First-principles data

When S(i) in TaN [P-62m, #189] (alternative low-energy site, S kicks out a host N atom and occupies its site, coordinated by 5 Ta and 3 N, 0.20 Å from the nearest ideal N position, with host N displaced off-lattice) is calculated with r²SCAN, the shortest sulfur-tantalum distance is 2.21 Å and the shortest sulfur-nitrogen distance is 2.51 Å.